ScV2Al4 (I4/mmm) / r2SCAN / E_form: -0.41 eV atom⁻¹